Computed values

Task: estimate the r2SCAN result for CoNi3Al4 (Im-3m).
Answer: formation energy -0.6 eV/atom

Task: estimate the r2SCAN result for CdZnHf4N3 (P3m1).
Answer: cell volume per atom 14 Å3/atom

Task: estimate the r2SCAN result for Mg7Zn10As2Te14 (Fmm2).
Answer: B$_{0}$ 43 GPa

Q: What does r2SCAN give for fcc lanthanum?
A: The ρ is 6.25 g/cm^3, the energy relative to the most stable decomposition products is 12 meV/atom, the cohesive energy per atom is 3.92 eV/atom and the DOS at E$_{F}$ is 1.97 per eV per atom.
In experiments on La (Fm-3m), the density is 6.17 g/cm³ (β, 293 K). In experiments on La (P63/mmc), the cohesive energy is 4.47 eV per atom (0 K).